Computed values

We ran r2SCAN meta-GGA on Co(Mn) in MnGe2 (I4/mcm) (sublattice concentration 1/8) (remark: doubtful: the cells may differ in a second way, such as a distortion that only some of them made, so their differences needn't come from the stated change) and found that its a-axis lattice constant is 5.969 angstrom, its lattice parameter c is 5.066 angstrom, its average distance from the impurity site to the 10 nearest atoms is 2.547 angstrom and its relative change in mean atomic volume is 0.556 %.
We ran r2SCAN meta-GGA on Pd(Fe) in LiLa2FeO6 (R-3) (sublattice concentration 1/4) (remark: not the ground state) and found that its a-axis lattice constant is 5.488 angstrom, its lattice parameter c is 13.13 angstrom, its average distance from the impurity site to the 6 nearest atoms is 1.958 angstrom and its relative change in mean atomic volume is 1.808 %.
When Si(Ga) in CrPt9Ga2 (P4/mmm) (sublattice concentration 1/8) is calculated with r2SCAN meta-GGA, the a-axis lattice constant is 3.901 angstrom, the lattice parameter c is 11.76 angstrom, the average distance from the impurity site to the 12 nearest atoms is 2.769 angstrom and the relative change in mean atomic volume is 0.160 %.
When Pb2CdS3 (P-3m1) is calculated with r2SCAN meta-GGA, the a-axis lattice constant is 4.097 angstrom and the lattice parameter c is 10.06 angstrom.
We ran r2SCAN meta-GGA on Pt3AgCu8 (Pmmm) and found that its a-axis lattice constant is 3.641 angstrom, its lattice constant b is 3.777 angstrom and its lattice parameter c is 11.31 angstrom.
When Bi(S) (site 3 of 3) in CdZn3S3Te (Cm) (sublattice concentration 1/12) is calculated with r2SCAN meta-GGA, the a-axis lattice constant is 15.21 angstrom, the lattice constant b is 3.965 angstrom, the lattice parameter c is 7.071 angstrom, the average distance from the impurity site to the 4 nearest atoms is 2.635 angstrom and the relative change in mean atomic volume is 2.597 %.
We ran DFT (PBEsol) on Ti(Zr) in Heusler ZrCo2Al (sublattice concentration 1/8) and found that its a-axis lattice constant is 5.967 angstrom, its average distance from the impurity site to the 8 nearest atoms is 2.515 angstrom and its relative change in mean atomic volume is -1.401 %.
When Sr2IrGaO6 (C2/m) is calculated with r2SCAN meta-GGA, the a-axis lattice constant is 9.561 angstrom, the lattice constant b is 5.508 angstrom and the lattice parameter c is 5.571 angstrom.
When Te(Cl) in K2MgCl2I2 (I4/mmm) (sublattice concentration 1/10) is calculated with HSE06 hybrid DFT, the a-axis lattice constant is 5.123 angstrom, the lattice parameter c is 17.97 angstrom, the average distance from the impurity site to the 2 nearest atoms is 2.791 angstrom and the relative change in mean atomic volume is 3.038 %.
We ran r2SCAN meta-GGA on Sb substituting for Se (site 2 of 4) in Hg5Zn2Se7 (P1) (1 in 14) and found that its a-axis lattice constant is 6.081 angstrom, its lattice constant b is 7.372 angstrom, its lattice parameter c is 9.572 angstrom, its average distance from the impurity site to the 4 nearest atoms is 2.672 angstrom and its relative change in mean atomic volume is 1.090 %.
We ran r2SCAN meta-GGA on Cr substituting for B in BN (F-43m) (1 in 27) and found that its a-axis lattice constant is 3.650 angstrom, its average distance from the impurity site to the 4 nearest atoms is 1.806 angstrom and its relative change in mean atomic volume is 3.343 %.
When As(Ti) (next to 10 Pd and 4 Ti) in Ti3Pd5 (P4/mmm) (8.33% As substitution) is calculated with r2SCAN meta-GGA, the a-axis lattice constant is 3.270 angstrom, the lattice parameter c is 11.52 angstrom, the average distance from the impurity site to the 14 nearest atoms is 2.905 angstrom and the relative change in mean atomic volume is -0.070 %.